Simulation summary

At the RPA@r2SCAN on r2SCAN+rVV10 geometries level, polar orthorhombic (Pca21) HfO2 (lattice-matched to the polar phase's (001) plane under -2% biaxial strain, in its own preferred orientation by energy) (remark: not checked against measurements) shows a relative energy (polar Pca2_1 film = 0) of -24.8 meV per formula unit.

At the r2SCAN+rVV10 level, Ba-doped monoclinic HfO2 (P21/c) with Ba on 3.12% of cation sites and charge-compensating vacancies on 1.56% of O sites (-2% biaxial strain relative to the polar phase's (001) plane, lowest-energy orientation for this phase, one Hf31BaO63 SQS cell) (remark: not checked against measurements) shows a relative energy (polar Pca2_1 film = 0) of -20.9 meV per formula unit.

At the DFT-r2SCAN level, P42/nmc tetragonal ZrO2, Sr on 3.12% of cation sites, compensating O vacancies on 1.56% of O sites (-2% biaxial strain relative to the polar phase's (001) plane, lowest-energy orientation for this phase, one Zr31SrO63 SQS cell) (remark: the same calculation in r2SCAN+rVV10 missed its lab check) shows a relative energy (polar Pca2_1 film = 0) of 18.1 meV per formula unit.

According to DFT-PBEsol, P42/nmc tetragonal ZrO2, Y on 6.25% of cation sites, compensating O vacancies on 1.56% of O sites (+1% biaxial strain relative to the polar phase's (111) plane, lowest-energy orientation for this phase, one Zr30Y2O63 SQS cell) (remark: the same calculation in r2SCAN+rVV10 missed its lab check) has a relative energy (polar Pca2_1 film = 0) of -1.0 meV per formula unit.